Computed values

Task: estimate the r2SCAN+rVV10 result for In2Se2S in I4_1md.
Answer: elastic constant (C11) 49.5 GPa, elastic constant (C12) 10.1 GPa, elastic constant (C13) 7.8 GPa, elastic constant (C33) 33.4 GPa, elastic constant (C44) 11.9 GPa and elastic constant (C66) 0.7 GPa

Task: estimate the r2SCAN+rVV10 result for GeAsP in P21.
Answer: elastic constant (C46) 4.1 GPa

Q: What does r2SCAN+rVV10 give for CuInZrTe2Se in Cmcm?
A: The elastic constant (C44) is 21.9 GPa, the elastic constant (C55) is 24.9 GPa and the elastic constant (C66) is 33.4 GPa.

Task: estimate the r2SCAN+rVV10 result for SbS8Cl3 in P-1.
Answer: elastic constant (C45) 0.1 GPa, elastic constant (C46) 0.2 GPa and elastic constant (C56) 0.8 GPa

Q: What does r2SCAN+rVV10 give for BaAgSb in P-6m2?
A: The elastic constant (C11) is 105 GPa, the elastic constant (C12) is 35.3 GPa, the elastic constant (C13) is 22.9 GPa, the elastic constant (C33) is 60.3 GPa and the elastic constant (C44) is 25.1 GPa.

Q: What does DFT (r2SCAN) give for LaY2PdPt2Sn3 in Amm2?
A: The elastic constant (C11) is 153 GPa, the elastic constant (C12) is 80.3 GPa, the elastic constant (C13) is 81.9 GPa, the elastic constant (C22) is 171 GPa, the elastic constant (C23) is 67.0 GPa and the elastic constant (C33) is 173 GPa.

Task: estimate the r2SCAN+rVV10 result for InPS4 in P2_1/c.
Answer: elastic constant (C46) -2.6 GPa

Task: estimate the r2SCAN+U result for CoMnO4 in C2/c.
Answer: elastic constant (C44) 85.2 GPa, elastic constant (C55) 87.9 GPa, elastic constant (C66) 94.3 GPa, elastic constant (C15) 2.2 GPa, elastic constant (C25) 0.4 GPa and elastic constant (C35) 1.2 GPa

Q: What does DFT (r2SCAN) give for TbNiAl4 in Cmcm?
A: The elastic constant (C11) is 192 GPa, the elastic constant (C12) is 44.9 GPa, the elastic constant (C13) is 77.8 GPa, the elastic constant (C22) is 199 GPa, the elastic constant (C23) is 57.3 GPa and the elastic constant (C33) is 155 GPa.

Q: What does DFT (r2SCAN) give for La4RhPt3 in Pmm2?
A: The elastic constant (C44) is 36.4 GPa, the elastic constant (C55) is 16.8 GPa and the elastic constant (C66) is 27.3 GPa.

Task: estimate the DFT (r2SCAN) result for ScTi4S8 in R-3m.
Answer: elastic constant (C11) 165 GPa, elastic constant (C12) 35.1 GPa, elastic constant (C13) 35.4 GPa, elastic constant (C33) 100 GPa, elastic constant (C44) 42.2 GPa and elastic constant (C14) -10.9 GPa

Task: estimate the r2SCAN+rVV10 result for La4GaBiN in Cmcm.
Answer: elastic constant (C44) 13.4 GPa, elastic constant (C55) 38.2 GPa and elastic constant (C66) 22.5 GPa

Task: estimate the r2SCAN+rVV10 result for CuC6H8O4·2H2O in P-1.
Answer: elastic constant (C11) 34.8 GPa, elastic constant (C12) 13.7 GPa, elastic constant (C13) 31.6 GPa, elastic constant (C22) 47.3 GPa, elastic constant (C23) 35.5 GPa and elastic constant (C33) 180 GPa

Q: What does DFT (r2SCAN) give for Ti4V3Cr5 in Amm2?
A: The elastic constant (C44) is 37.9 GPa, the elastic constant (C55) is 35.2 GPa and the elastic constant (C66) is 29.1 GPa.

Q: What does DFT (r2SCAN) give for SrNiP in Cmce?
A: The elastic constant (C11) is 114 GPa, the elastic constant (C12) is 24.6 GPa, the elastic constant (C13) is 27.6 GPa, the elastic constant (C22) is 183 GPa, the elastic constant (C23) is 88.6 GPa and the elastic constant (C33) is 162 GPa.

Task: estimate the r2SCAN+rVV10 result for C18H20MnN4O8 in P-1.
Answer: elastic constant (C11) 26.5 GPa, elastic constant (C12) 15.4 GPa, elastic constant (C13) 24.5 GPa, elastic constant (C22) 20.7 GPa, elastic constant (C23) 16.7 GPa and elastic constant (C33) 86.6 GPa